Simulation summary

| formula | space group | system | functional | remark | top optical phonon [cm⁻¹] |
|---|---|---|---|---|---|
| CaPb₄S₅ | Immm | - | PET-OMAD-S (machine-learned potential) | without LO-TO splitting | 235 |
| BeZnSnPbBi₄ | I4̄ | - | PET-OMat-S (machine-learned potential) | without LO-TO splitting | 416 |
| Au₂Bi₂O₂SSe | P4mm | - | rVV10 | without LO-TO splitting | 396 |
| FeRh₂In | P4/mmm | - | MACE-MPA-0 (machine-learned potential) | without LO-TO splitting | 200 |
| GaVO4 | I-4 | at 2 GPa | PET-MAD-S 1.6 (machine-learned potential) | without LO-TO splitting | 932 |
| MnCoP₄ | P2/m | - | PBEsol | without LO-TO splitting | 472 |
| Cs₂HfBr₂I₄ | C2/m | - | r2SCAN | without LO-TO splitting | 198 |
| TlBiS2 | R3m | on the lattice of TlBiSe2 | PBEsol | without LO-TO splitting | 224 |